According to r2SCAN+rVV10 with HSE06 band edges, AuSn4 (010) on a SiC2N4 (100) substrate (remark: this method failed a lab check: a barrier's change between two metals on one substrate) has an electron barrier of 3.49 eV and a hole barrier of 2.07 eV.
According to r2SCAN+rVV10, a film of Ag (111) on Ge2ON2 (100) (remark: this method failed a lab check: work of separation) has a work of separation of 2.08 J/m².
According to DFT-r2SCAN, TaNbO4 [I41] has an electronic permittivity by r2SCAN of 10.91.
At the r2SCAN+rVV10 level, Al3Sc(111) on NaCl(110) (rock salt structure) (remark: this method failed a lab check: a work of adhesion's change between two substrates) shows a work of separation of 0.390 J/m², a work of adhesion (at most twice the metal's surface energy) of 0.394 J/m² and a contact angle of 138 degrees.
According to r2SCAN+rVV10, a film of Y2BiO2 (101) on SrSi6N8 (010) (remark: this method failed a lab check: work of separation) has a work of separation of 1.49 J/m².
At the r2SCAN+rVV10 with HSE06 band edges level, TiN (100) on an YF3 (010) substrate (remark: this method failed a lab check: a barrier's change between two metals on one substrate) shows an electron barrier of 2.31 eV and a hole barrier of 8.01 eV.
At the r2SCAN+rVV10 level, a film of Ta2Si (112) on NbAs2 (10-1) shows a work of separation of 2.72 J/m², a shortest distance across of 2.43 Å and a contact potential of -1.23 eV.
At the r2SCAN+rVV10 with HSE06 band edges level, CdP2 (100)/Ca2Si (001) shows a valence offset (film less substrate) of -0.937 eV and a conduction offset (film less substrate) of 0.504 eV.